Computed values

We ran HISS on a substitutional nitrogen impurity (N_O) in low-density (4.75 g cm⁻³) amorphous InGaZnO4 (O site with d(O–Ga) = 1.86 Å and d(O–Zn) = 1.96, 2.00, 2.07 Å in the defect-free cell) (remark: a learned potential made the glass; not checked against measurements, and a related check on crystals missed; one site in one model) and found that its transition level below conduction band (+1/-1) is 1.65 eV and its transition level above valence band (+1/-1) is 1.39 eV.